compound & theory & hopping barrier [eV] \\
\hline
Si⁰–Si²⁺–O diffusion pathway for oxygen at the interface between (001) silicon and SiO$_{2}$ (charge state +1, model B, entry 32: Si–Si = 2.38 Å, Si–O–Si = 143°) & HSE06 hybrid DFT & 5.56 \\